Calculated properties

When a (100)-oriented orthorhombic MgSiN2 surface (Pna2_1, orthorhombic) (5.3-Å-thick slab) is calculated with PET-MAD-S 1.6 (machine-learned potential), the surface energy is 1.90 J/m².
We ran optB88-vdW on the (11-20) surface of Cd4ZnTe5 (R3m) (9.1 Å film) (remark: doubtful: it includes the strain energy of another functional's geometry) and found that its surface energy is 0.31 J/m².
When a (11-20)-oriented PbSnSTe surface (R3m, rhombohedral) (8.8-Å-thick slab) is calculated with PET-OMAD-S (machine-learned potential), the surface energy is 0.29 J/m².
When a (10-10)-oriented MgLiP surface (P-62m, hexagonal) (11.3-Å-thick slab) is calculated with PBEsol (remark: doubtful: it includes the strain energy of another functional's geometry), the surface energy is 1.07 J/m².
We ran SevenNet-l3i5 (machine-learned potential) on the (110) surface of Hf2RuNi (Fm-3m) (9.1 Å film) and found that its surface energy is 1.14 J/m².
We ran PBEsol on a (111)-oriented Mg3P2 surface (Pn-3m, cubic) (13.8-Å-thick slab) and found that its surface energy is 0.45 J/m².
When a (100)-oriented MnP-type CrP surface (Pnma, orthorhombic) (10.7-Å-thick slab) is calculated with PET-OMat-S (machine-learned potential), the surface energy is 2.49 J/m².
We ran PBEsol on a (010)-oriented Ta3CN2 surface (Amm2, orthorhombic) (13.7-Å-thick slab) and found that its surface energy is 3.49 J/m².